Simulation summary

When Nb3Mo3Si2 (space group R32) is calculated with DFT (r2SCAN) (remark: metallic, and in good metals electrons carry most of the heat), the bulk modulus divided by modulus of rigidity is 1.83, the longitudinal wave velocity is 6.86 km/s, the transverse wave speed cT is 3.86 km/s, the mean sound speed is 4.29 km/s, the Debye temperature is 512 K and the minimum lattice thermal conductivity is 1.3 W/(m·K).